Simulation summary

BaSr2CaAu (space group P4/mmm) was studied in DFT-r2SCAN, where its λ at the reflectance dip equals 430 nm and its dip reflectance equals 47 %.
Within DFT-r2SCAN, Ra2PdO4 (space group I4/mmm, No. 139) is found to have a λ at the reflectance dip of 400 nm and a dip reflectance of 11 %.
Within DFT-r2SCAN, MnFeRuGe (space group F-43m, No. 216) is found to have a λ at the reflectance dip of 550 nm and a dip reflectance of 49 %.
Within DFT-r2SCAN, LiRh2Si2 (space group P4/mbm, No. 127) is found to have a λ at the reflectance dip of 630 nm and a dip reflectance of 42 %.
Within DFT-r2SCAN, Ba2Ag5Ge3 (space group P-4m2, No. 115) is found to have a λ at the reflectance dip of 700 nm and a dip reflectance of 53 %.
Within DFT-r2SCAN, PrAgAl2 (space group R-3m, No. 166) is found to have a λ at the reflectance dip of 740 nm and a dip reflectance of 51 %.
LaRhAsN (space group P4/nmm) was studied in DFT-r2SCAN, where its λ at the reflectance dip equals 600 nm and its dip reflectance equals 30 %.
Rh2CoAl (space group P4/mmm, No. 123) was studied in DFT-r2SCAN, where its λ at the reflectance dip equals 530 nm and its dip reflectance equals 54 %.
Within DFT-r2SCAN, Np2Be4AlSi3 (space group P-4m2, No. 115) is found to have a λ at the reflectance dip of 510 nm and a dip reflectance of 46 %.
Within r2SCAN+rVV10, BaHfSb2 (space group R-3m, No. 166) is found to have a λ at the reflectance dip of 520 nm and a dip reflectance of 32 %.
Within DFT-r2SCAN, Pt2SnGe2 (space group C2/m, No. 12) is found to have a λ at the reflectance dip of 440 nm and a dip reflectance of 50 %.
Within DFT-r2SCAN, CaMgNi (space group Pnma, No. 62) is found to have a λ at the reflectance dip of 490 nm and a dip reflectance of 63 %.
Within DFT-r2SCAN, Ni6AuZnN2 (space group Fm-3m, No. 225) is found to have a λ at the reflectance dip of 600 nm and a dip reflectance of 31 %.
Fe15Ni (space group Pm-3m, No. 221) was studied in DFT-r2SCAN, where its λ at the reflectance dip equals 390 nm and its dip reflectance equals 48 %.
Nb4NiInC2 (space group P-6m2, No. 187) was studied in DFT-r2SCAN, where its λ at the reflectance dip equals 550 nm and its dip reflectance equals 50 %.
CaAgGa2Al (space group I-4m2, No. 119) was studied in DFT-r2SCAN, where its λ at the reflectance dip equals 730 nm and its dip reflectance equals 42 %.
Sr3Cu2In4 (space group C2/m, No. 12) was studied in DFT-r2SCAN, where its λ at the reflectance dip equals 410 nm and its dip reflectance equals 42 %.
NiIr (space group P-6m2, No. 187) was studied in DFT-r2SCAN, where its λ at the reflectance dip equals 660 nm and its dip reflectance equals 66 %.
Within DFT-r2SCAN, SrGe3 (space group I4/mmm) is found to have a λ at the reflectance dip of 470 nm and a dip reflectance of 54 %.
Within DFT-r2SCAN, CaPdAs (space group Pnma, No. 62) is found to have a λ at the reflectance dip of 630 nm and a dip reflectance of 18 %.
Within DFT-r2SCAN, Ba3Pd4Ge4 (space group Immm) is found to have a λ at the reflectance dip of 440 nm and a dip reflectance of 30 %.
Zn2Ga5 (space group R-3m, No. 166) was studied in DFT-r2SCAN, where its λ at the reflectance dip equals 430 nm and its dip reflectance equals 80 %.
Within DFT-r2SCAN, Ti2TaCu (space group P4/mmm, No. 123) is found to have a λ at the reflectance dip of 480 nm and a dip reflectance of 49 %.
Within DFT-r2SCAN, Zr4Ru3Rh (space group Pmmm, No. 47) is found to have a λ at the reflectance dip of 540 nm and a dip reflectance of 46 %.
Within DFT-r2SCAN, Mg2RuIrP2 (space group Ibam) is found to have a λ at the reflectance dip of 570 nm and a dip reflectance of 32 %.
La2Cu3Ga4Al (space group P-4m2) was studied in DFT-r2SCAN, where its λ at the reflectance dip equals 480 nm and its dip reflectance equals 48 %.
NaCaNi (space group P-3m1, No. 164) was studied in DFT-r2SCAN, where its λ at the reflectance dip equals 410 nm and its dip reflectance equals 42 %.
Within DFT-r2SCAN, Ca2HfIr4Ge3 (space group P-4m2, No. 115) is found to have a λ at the reflectance dip of 500 nm and a dip reflectance of 37 %.
W2RhPt (space group Pmm2) was studied in DFT-r2SCAN, where its λ at the reflectance dip equals 500 nm and its dip reflectance equals 53 %.
Within DFT-r2SCAN, KAu4In2 (space group I4/mcm, No. 140) is found to have a λ at the reflectance dip of 640 nm and a dip reflectance of 51 %.
Ti4NiZn (space group P4/mmm, No. 123) was studied in DFT-r2SCAN, where its λ at the reflectance dip equals 420 nm and its dip reflectance equals 44 %.
Within DFT-r2SCAN, Y2Ni2Ga7Ge (space group I4mm, No. 107) is found to have a λ at the reflectance dip of 440 nm and a dip reflectance of 55 %.